With r2SCAN, we obtain for Li2MgTiSe4 [#82] a cell volume per atom of 24.9 Å³/atom.
Calculations on SiC [P3m1] (+1.5% uniaxial strain along [11-20]) with r2SCAN yield a lowest optical phonon frequency at Γ (imaginary shown as negative) of 170.7 cm^-1.
With PBEsol, we obtain for KNaLi2Se2 [#99] a ΘD (elastic) of 268.8 K.
With HSE06, we obtain for Ca2Br7Cl [P1] (remark: doubtful: it includes the strain energy of another functional's geometry) a ΔE_mix vs. P-1 CaCl4 and P-1 CaBr4 of 26.41 meV atom⁻¹.
With HSE06, we obtain for W3S8O [Cmmm] a transverse elastic wave velocity in the polycrystal of 3.335 km s⁻¹ and a ΘD (elastic) of 372.8 K.
With r2SCAN, we obtain for MnIrRhSn [#47] (remark: not the ground state) a net magnetization of 1.19 Bohr magnetons per atom.
Calculations on ZrTi3Te8 [R-3m] (-1% uniaxial strain along [1-100]) with LDA yield a calculated energy gap of 0.00 eV.
Experiment gives ZnSiAs2 (chalcopyrite, I-42d) at ambient pressure a band gap of 1.7 eV (298 K). Calculations on chalcopyrite ZnSiAs2 (P = 1.5 GPa) with HSE06 yield a calculated energy gap of 1.76 eV.
Calculations on Mo2PtNi [P4/mmm] with PBEsol yield a formation enthalpy of -0.16 eV per atom.
With LAK, we obtain for WMo [Cmmm] a calculated energy gap of 0.00 eV.
Calculations on NbCuAl [P63/mmc] with LDA (remark: without LO-TO splitting) yield a highest Γ-point phonon frequency of 387 cm^-1.
With r2SCAN+D3(BJ), we obtain for HgAt2 [#137] a formation enthalpy of -0.48 eV per atom.
Calculations on Al3B2As5 [#44] with HSEsol yield a calculated Eg^dir of 1.403 eV and a hole effective mass mh* harmonically averaged over directions of 0.238 m₀.
Calculations on Mn3Ge [#194] with PBEsol (remark: without LO-TO splitting) yield a highest Γ-point phonon frequency of 312 cm^-1.
Calculations on Ge5C3 [#160] with r2SCAN yield a mean density of states in a window of roughly ±0.2 eV centred on EF of 0.138 states/eV per atom.
Calculations on BSi2As [#122] with TPSSh yield a calculated energy gap of 0.53 eV.
With PBEsol, we obtain for AgAl5 [#12] (fixed NiAl5 cell) a λep of 0.353 and an electron mean free path at 300 K of 16.46 nm.
With MGGAC, we obtain for KRb2InCl6 [R-3] (on the lattice of Cs2KInCl6) a calculated Eg^dir of 5.053 eV.
With r2SCAN, we obtain for CuPdZnGa [#216] a cell volume per atom of 13.6 Å³/atom.
Calculations on Lu2Ni2Ga [#71] with SevenNet-l3i5 (machine-learned potential) yield a compression modulus of 102 GPa.
Calculations on Y2AuGe [Amm2] with r2SCAN (remark: without LO-TO splitting) yield a highest Γ-point phonon frequency of 179 cm^-1.
Calculations on Sn2Ge2STe3 [#160] (-1.5% biaxial strain parallel to (0001)) with PBEsol yield a strain energy per atom of 3.263 meV atom⁻¹ and a mean in-plane stress σ∥ (positive = tensile) of -1.316 GPa.
Calculations on KAlTe2 [C2/c] with r2SCAN+D3(BJ) yield a low-frequency dielectric constant of 7.7.
With r2SCAN, we obtain for Mn4S3Te [#8] (fixed Cd4S3Te cell) a mean distance to the closest neighbouring atom of 2.566 Å and a ⟨dNN⟩ (Mn site, 4-fold coordination) of 2.623 Å.
Calculations on La2Pd2ZnHgGa4 [#21] with r2SCAN+SOC (remark: doubtful: the cell and its end members may not have kept one structure) yield a ΔE_mix vs. I-4m2 LaPdZnGa2 and I-4m2 LaPdHgGa2 of -4.225 meV atom⁻¹.
With HSE06, we obtain for cubic perovskite SrSiO3 (P = 10 GPa) a calculated energy gap of 5.41 eV.
Calculations on BeCd4Se3Te2 [Imm2] (at 1 GPa) with PBEsol yield a lowest optical phonon frequency at Γ (imaginary shown as negative) of 25.37 cm^-1.
Calculations on Pd2Cu3 [#12] with PBEsol yield a cell volume per atom of 12.7 Å³/atom.
With HSE06, we obtain for MgPb4Te2S2Se [#12] a mean bond length at the S site for 6-fold coordination of 2.968 Å and a mean bond length at the Te site for 6-fold coordination of 3.153 Å.
Calculations on In2BiSbS2 [#8] (uniaxial ε_[010] = -3%, ε⊥ = 0) with r2SCAN+D3(BJ) yield a strain energy per atom of 6.371 meV atom⁻¹ and a tension-positive uniaxial stress of -2.348 GPa.
Calculations on Y3InAg2 [P-3m1] with PET-OMAD-S (machine-learned potential) yield a formation enthalpy of -0.42 eV per atom.
With LDA, we obtain for YGe2 [#139] a lowest optical phonon frequency at Γ (imaginary shown as negative) of 110.3 cm^-1.